DFT results

The As_Si-Pt_Si complex in diamond cubic silicon (charge 0, spin 1/2, about Cs symmetry, nucleus: Si with 4 Si at 2.35 to 2.39 Å, 3.79 Å from the atom with the most spin, mean of 2 alike) was studied in r2SCAN on HSE06 geometries (remark: the isotropic part lacks core polarization), where its ²⁹Si a_iso equals -25.8 MHz and its axial component b of the ²⁹Si hyperfine tensor (A∥ = a + 2b) equals -2.91 MHz.
Within DD-PBE0 on HSE06 geometries, Mg_Si in 4H-silicon carbide in P6₃mc (4H polytype, charge +1, spin 3/2, on the quasi-cubic site of Si, about C3v symmetry, nucleus: Si with 4 C at 1.86 to 1.88 Å, 1.86 Å from the atom with the most spin, mean of 6 alike) (remark: the isotropic part lacks core polarization) is found to have a ²⁹Si a_iso of 8.58 MHz and an axial component b of the ²⁹Si hyperfine tensor (A∥ = a + 2b) of -0.41 MHz.